Calculated properties

TaVO5 (P2_1/m), biaxially strained by +1.5% in the (010) plane
functional: GGA-PBEsol
remark: doubtful
electron band mass: 2.19 m_0

Sr2SnGeF8 (P4mm), on the lattice of Ba2SnGeF8
functional: r2SCAN+rVV10
electron band mass: 0.83 m_0

SnSiC2 (P3m1), -3% uniaxial strain along [0001], other dimensions held
functional: PW91
electron band mass: 0.39 m_0

ScInN2 (Cm), ε_[100] = -3.6%, uniaxial
functional: GGA-PBE
remark: doubtful
electron band mass: 0.38 m_0

Al4Te2SeS (P3m1)
functional: PBE+D3(BJ)
electron band mass: 0.60 m_0

Rh2O3 (R-3c), -0.75% biaxial strain in the (10-10) plane
functional: GGA-PBE
electron band mass: 2.41 m_0

Ti2GeO6 (C2)
functional: vdW-DF2
electron band mass: 1.75 m_0

Y3Sc2Al3N8 (Cm)
functional: GGA-PBEsol
electron band mass: 0.28 m_0